Calculated properties

Calculations on V_O with 2 added F near the a-La2O3/a-HfO2 interface (depth in a-HfO2 = 0.5 Å, relative to interface 1) with DFT-HSE06 (remark: one site in one model; a metastable level; the glass itself may hold the carrier; includes a wider rearrangement of the stack; its depth differs with its charge; this method missed its lab check) yield an ε(+1/0) − E_VBM, a-La2O3 of 0.37 eV.
Calculations on vacant O site near the boundary between non-crystalline La2O3 and non-crystalline SiO2 (depth in a-La2O3 = 3.1 Å, relative to interface 1) with HISS (remark: one site in one model; the glass itself may hold the carrier; the same calculation in HSE06 missed its lab check) yield an ε(+1/0) − E_VBM, a-La2O3 of 4.65 eV and an ε(0/-1) − E_VBM, a-La2O3 of 4.96 eV.